Computed values

Compound  Space group  Functional  Wavenumber of the lowest-lying optical phonon at the Brillouin zone centre (negative if imaginary) [cm⁻¹]
Ti3NbN4  #221  DFT (r2SCAN)  194.9